First-principles data

transition-state theory on r2SCAN+rVV10 run on (0001)-oriented wurtzite ZnO with a hydroxyl-terminated surface carrying 5.6 bridged OH groups/nm², reaction HfCl4 → HfCl3* + Cl* at a full inhibitor layer of aniline (bound by aniline + OH* → C6H6N* + H2O; 4.9 per nm²), less one molecule per cell,, lateral cell area 1.44 nm², under 10 Pa of gas (remark: not checked against measurements; a product has no bond to the surface, and might desorb; a surface atom is drawn up, over an unknown barrier; from a constrained structure, not a true saddle; other bonds change too; the polar slab has an unscreened field; the top may be a constrained point on the way into the layer; with estimated vibrations) finished: log10 of the rate constant of the reverse reaction in s⁻¹ at 250 °C = -4.6
rev-vdW-DF2//r2SCAN+rVV10 run on Si0.5Ge0.5(100) whose mixed Si-Ge dimers bear OH on Si and H on Ge, on alternating sides of the row, reaction Ge-H* + Ru(EtCp)2 → Ge-Ru(EtCp)* + EtCpH (Ru(EtCp)2 = bis(ethylcyclopentadienyl)ruthenium), 1.22 nm² of surface per supercell (remark: not checked against measurements; one random arrangement of the alloy) finished: reaction energy from the separated reactants to the adsorbed products = -0.21 eV, reaction energy from the separated reactants to the separated products = 1.48 eV, gaseous product desorption energy = 1.70 eV
transition-state theory on optB88-vdW//r2SCAN+rVV10 run on amorphous MoO3 with 4.1 OH per nm² (a model of molybdenum's native oxide), reaction C4H12NSi* + H2 → C4H13NSi + H* at a full inhibitor layer of bis(dimethylamino)dimethylsilane (bound by SiMe2(NMe2)2 + H* → SiC4H12N* + C2H7N; 2.0 per nm²), 1.46 nm² cell, gas at 10 Pa (remark: r2SCAN+rVV10 missed its lab check on layers' densities and losses; from a constrained structure, not a true saddle; one patch of a glass that a learned potential made; with estimated vibrations) finished: log10 of the net turnover frequency in s⁻¹ at 150 °C, neglecting competing reactions = -16.6, log10 of the net turnover frequency in s⁻¹ at 250 °C, neglecting competing reactions = -12.6, log10 of the net turnover frequency in s⁻¹ at 350 °C, neglecting competing reactions = -9.9, log10 of the net turnover frequency in s⁻¹ at 450 °C, neglecting competing reactions = -7.9
transition-state theory on rev-vdW-DF2//r2SCAN+rVV10 run on clean Mo(110) surface, reaction C8H20NSi* → CH2* + C7H18NSi* at a full inhibitor layer of butyl(dimethylamino)dimethylsilane (bound by SiMe2(nBu)(NMe2) → SiC8H20N* + ½ H2; 2.0 per nm²), 1.54 nm² of surface per supercell (remark: r2SCAN+rVV10 missed its lab check on layers' densities and losses; an unconfirmed saddle; faster ways of decomposing weren't searched; the product can fall back, so it assumes a further step that takes 1 s; the products may lie far above their lowest places; with estimated vibrations) finished: log10 of the net turnover frequency in s⁻¹ at 150 °C, neglecting competing reactions = 2.7, log10 of the net turnover frequency in s⁻¹ at 250 °C, neglecting competing reactions = 2.1, log10 of the net turnover frequency in s⁻¹ at 350 °C, neglecting competing reactions = 1.8, log10 of the net turnover frequency in s⁻¹ at 450 °C, neglecting competing reactions = 1.6
transition-state theory on HSE06-D3(BJ)//r2SCAN+rVV10 run on amorphous HfO2 film surface with an areal OH density of 6.7/nm², tetrakis(dimethylamido)hafnium adsorbed on a full inhibitor layer of p-toluidine (bound by toluidine + OH* → C7H8N* + H2O; 4.2 per nm²), less one molecule per cell,, 1.19 nm² of surface per supercell (remark: not checked against measurements; one patch of a glass that a learned potential made; with estimated vibrations) finished: Arrhenius activation energy of molecular desorption at 250 °C = 0.80 eV, log10 of the rate coefficient for molecular desorption in s⁻¹ at 150 °C = 9.5, log10 of the rate coefficient for molecular desorption in s⁻¹ at 250 °C = 11.4, log10 of the rate coefficient for molecular desorption in s⁻¹ at 350 °C = 12.6
rev-vdW-DF2//r2SCAN+rVV10 run on amorphous Si3N4, surface groups: 4.3 NH2/nm² + 4.3 NH/nm², reaction N-H* + Hf(NMe2)4 → N-Hf(NMe2)3* + HNMe2 (Hf(NMe2)4 = tetrakis(dimethylamido)hafnium) at a full inhibitor layer of octylphosphonic acid (bound by OctPO3H2 + NH2* → PC8H18O3* + NH3; 4.3 per nm²), less one molecule per cell,, 1.16 nm² of surface per supercell (remark: not checked against measurements; from a constrained structure, not a true saddle; its edge-sharing tetrahedra may be unusually reactive; one patch of a glass that a learned potential made; the reference layer relaxed to a lower form; the slab has a lower form) finished: transition-state level, with the zero of energy at the separated reactants = 5.00 eV, ETS − EIS, with the adsorbed state as initial state (IS) = 5.61 eV, inhibitor-induced shift in transition-state energy (inhibited minus uninhibited surface, each at its best site) = 5.64 eV
r2SCAN+rVV10 run on clean W(110) surface, H2 adsorbed on a full inhibitor layer of aniline (bound by aniline → C6H6N* + ½ H2; 2.7 per nm²), 1.48 nm² of surface per supercell finished: change in surface dipole moment per simulation cell upon adsorption (positive when its positive end faces outward) = -0.01 e Å, ΔWF upon adsorption = 0.02 eV, zero-point energy (ZPE) contribution to the adsorption energy = 0.05 eV, entropy of adsorption in the harmonic approximation at 250 °C and 1 bar = -68 J/(mol K)
transition-state theory on r2SCAN+rVV10 run on clean (100) surface of TiN, reaction Mo(cht)(CO)3 → C10H7MoO3* + H* (by C-H scission, on the surface's metal atoms; Mo(cht)(CO)3 = tricarbonyl(cycloheptatriene)molybdenum) at a full inhibitor layer of 3-hexyne (bound by hexyne → C6H9* + ½ H2; 2.8 per nm²), less one molecule per cell,, lateral cell area 1.78 nm², under 10 Pa of gas (remark: not checked against measurements; from a constrained structure, not a true saddle; other bonds change too; with estimated vibrations) finished: log10 of the rate constant of the reverse reaction in s⁻¹ at 250 °C = 8.8, log10 of the reaction probability per surface collision at 250 °C = -9.3
transition-state theory on r2SCAN+rVV10 run on clean Rh(111) surface, reaction [C4H9S]* + MoCl5 → Cl* + [C4H9S]MoCl4 at a full inhibitor layer of butanethiol (bound by BuSH → C4H9S* + ½ H2; 7.0 per nm²), lateral cell area 0.99 nm², under 10 Pa of gas (remark: not checked against measurements; a surface atom is drawn up, over an unknown barrier; an inhibitor lifts off the surface, over an unknown barrier; from a constrained structure, not a true saddle; r2SCAN+rVV10's magnetism here may be an artefact; the adsorbed precursor is ionized, so this holds only at about one per cell; the final products' energy is unknown; with estimated vibrations) finished: log10 of the net turnover frequency in s⁻¹ at 250 °C, neglecting competing reactions = -29.6, log10 of the net turnover frequency in s⁻¹ at 400 °C, neglecting competing reactions = -23.4, log10 of the net turnover frequency in s⁻¹ at 550 °C, neglecting competing reactions = -19.3
transition-state theory on ωB97M-V//r2SCAN+rVV10 run on methylated amorphous SiO2 with 2.8 Si-CH3/nm² and 1.4 OH/nm² (model of SiOCH), dicobalt hexacarbonyl tert-butylacetylene adsorbed on a full inhibitor layer of (dimethylamino)trimethylsilane (bound by SiMe3(NMe2) + H* → SiC3H9* + C2H7N; 0.7 per nm²), 1.45 nm² of surface per supercell (remark: not checked against measurements; its electronic state is in doubt; one patch of a glass that a learned potential made; the slab may have a lower form; with estimated vibrations) finished: Arrhenius activation energy of molecular desorption at 250 °C = 0.78 eV, log10 of the rate coefficient for molecular desorption in s⁻¹ at 150 °C = 9.5, log10 of the rate coefficient for molecular desorption in s⁻¹ at 250 °C = 11.4, log10 of the rate coefficient for molecular desorption in s⁻¹ at 350 °C = 12.5
transition-state theory on r2SCAN+rVV10 run on pristine C54-TiSi2(001), H2 adsorbed on a full inhibitor layer of acetic acid (bound by AcOH → C2H3O2* + H*; 3.2 per nm²), lateral cell area 1.57 nm², under 10 Pa of gas (remark: this method missed its lab check on layers' densities and losses; the slab has a lower form) finished: log10 of the fractional coverage of physisorbed or chemisorbed intact molecules in equilibrium with the gas at 250 °C, not counting reactions = -7.7
rev-vdW-DF2//r2SCAN+rVV10 run on clean Cu(111) surface, reaction Ru(chd)(CO)3 → Ru(chd)(CO)2* + CO* (Ru(chd)(CO)3 = tricarbonyl(1,3-cyclohexadiene)ruthenium) at a full inhibitor layer of butanethiol (bound by BuSH → C4H9S* + ½ H2; 6.1 per nm²), less one molecule per cell,, 1.48 nm² of surface per supercell (remark: not checked against measurements) finished: transition-state level, with the zero of energy at the separated reactants = 2.40 eV, ETS − EIS, with the adsorbed state as initial state (IS) = 2.90 eV, inhibitor-induced shift in transition-state energy (inhibited minus uninhibited surface, each at its best site) = 2.83 eV, reaction energy from the separated reactants to the adsorbed products = 2.33 eV
transition-state theory on rev-vdW-DF2//r2SCAN+rVV10 run on Ge(100)-(2×1) with two H per dimer, one on each dimer atom, reaction MoCl5 → MoCl4* + Cl*, lateral cell area 1.28 nm², under 10 Pa of gas (remark: this method missed its lab check on sticking probabilities; a lower path may exist; an electron probably moves on adsorption; with estimated vibrations) finished: log k (base 10, k in s⁻¹) for the surface reaction from the adsorbed state at 250 °C = 2.9
transition-state theory on optB88-vdW//r2SCAN+rVV10 run on amorphous Ta2O5 with 4.7 OH per nm², carrying the product of O-H* + Mo(PhEt)2 → O-Mo(PhEt)(PhEt·H)*, reaction Mo(PhEt)(PhEt·H)* + H2 → MoH(PhEt)* + PhEt·H2, 1.27 nm² cell, gas at 10 Pa (remark: not checked against measurements; a lower path may exist; a structure isn't fully relaxed; one patch of a glass that a learned potential made; the precursor's own reaction is doubtful; the reference surface isn't in its lowest form; the saddle may be that of another motion; the slab has a lower form; the surface rearranged as it relaxed) finished: log10 of the rate constant of the reverse reaction in s⁻¹ at 250 °C = 11.4, log10 of the reaction probability per surface collision at 250 °C = -7.8
transition-state theory on HSE06-D3(BJ)//r2SCAN+rVV10 run on amorphous WO3 with 4.1 OH per nm² (a model of tungsten's native oxide), carrying the product of Mo(PhEt)2 → Mo(PhEt)* + PhEt, reaction Mo(PhEt)* + H2 → MoH(PhEt·H)*, 1.46 nm² cell, gas at 10 Pa (remark: not checked against measurements; a higher saddle may lie on the way; a lower path may exist; one patch of a glass that a learned potential made; the precursor's own reaction is doubtful; with estimated vibrations) finished: log k (base 10, k in s⁻¹) for the surface reaction from the adsorbed state at 250 °C = 4.9
transition-state theory on r2SCAN+rVV10 run on clean Ru(0001) surface, reaction CoCp2 → C10H9Co* + H* (by C-H scission; CoCp2 = bis(cyclopentadienyl)cobalt) at a full inhibitor layer of (dimethylamino)trimethylsilane (bound by SiMe3(NMe2) → SiC5H14N* + ½ H2; 1.9 per nm²), less one molecule per cell,, lateral cell area 1.57 nm², under 10 Pa of gas (remark: not checked against measurements; an unconfirmed saddle; assumes that the H is carried off; with estimated vibrations) finished: log10 of the net turnover frequency in s⁻¹ at 150 °C, neglecting competing reactions = 4.3, log10 of the net turnover frequency in s⁻¹ at 250 °C, neglecting competing reactions = 4.2, log10 of the net turnover frequency in s⁻¹ at 350 °C, neglecting competing reactions = 4.2
r2SCAN+rVV10 run on disordered RuO2 layer on Ru(0001), with 3.8 OH per nm² (a model of ruthenium's native oxide), reaction HfCpCl3 → Hf(C5H5)Cl2* + Cl* (HfCpCl3 = trichloro(cyclopentadienyl)hafnium), 1.57 nm² cell (remark: an unconfirmed saddle; one patch of a glass that a learned potential made) finished: Hf–Cl separation at the saddle point for the bond that breaks = 2.66 Å, lower bound on the imaginary frequency of the transition state = 50 cm^-1
rev-vdW-DF2//r2SCAN+rVV10 run on amorphous Al2O3 with 7.2 OH per nm² after the reaction O-H* + CoCp2 → O-Co(C5H5)* + CpH, reaction Co(C5H5)* + H2 → CoH(C5H5)* + H* (with that H on an atom that held the fragment), 1.11 nm² of surface per supercell (remark: not checked against measurements; includes a rearrangement of the surface; one patch of a glass that a learned potential made; the precursor's own reaction is doubtful; the reference surface isn't in its lowest form; the slab has a lower form) finished: ETS − EIS, with the adsorbed state as initial state (IS) = 0.37 eV
transition-state theory on r2SCAN+rVV10 run on wurtzite CoO(0001) with 5.7 bridging OH per nm² (a model of cobalt's native oxide), reaction C6H11* + H2O → C6H12O + H* at a full inhibitor layer of 3-hexyne (bound by hexyne + H* → C6H11*; 2.8 per nm²), 1.40 nm² cell, gas at 10 Pa (remark: this method missed its lab check on layers' densities and losses; a higher saddle may lie on the way; a lower path may exist; includes a rearrangement of the surface; with estimated vibrations) finished: log10 of the forward prefactor in s⁻¹ at 250 °C, with the adsorbed state as the initial state = 13.4, log k (base 10, k in s⁻¹) for the surface reaction from the adsorbed state at 250 °C = -6.9
r2SCAN+rVV10 run on hydroxylated hexagonal La2O3(0001) slab with a surface OH concentration of 10.0 nm⁻², reaction [C6H6N]* + MoCl5 → Cl* + [C6H6N]MoCl4 at a full inhibitor layer of aniline (bound by aniline + OH* → C6H6N* + H2O; 3.3 per nm²), 1.20 nm² of surface per supercell (remark: not checked against measurements; from a constrained structure, not a true saddle; the constraint may raise the top; the slab has a lower form; the surface has many forms, and lower ones may exist) finished: transition-state level, with the zero of energy at the separated reactants = -0.75 eV
rev-vdW-DF2//r2SCAN+rVV10 run on hydroxylated monoclinic ZrO2(-111) facet bearing 4.5 bridging OH groups per square nanometer, MoCl5 adsorbed on a full inhibitor layer of ethanol (bound by EtOH + OH* → C2H5O* + H2O; 4.5 per nm²), 1.33 nm² of surface per supercell (remark: not checked against measurements) finished: molecular E_ads, negative for exothermic adsorption = -0.54 eV
optB88-vdW//r2SCAN+rVV10 run on bare NiSi(010), in the setting Pnma, whose b is the shortest axis, tetrakis(dimethylamido)hafnium adsorbed on a full inhibitor layer of aniline (bound by aniline → C6H6N* + H*; 2.7 per nm²), 1.13 nm² cell (remark: not checked against measurements; the slab has a lower form) finished: molecular E_ads, negative for exothermic adsorption = -1.32 eV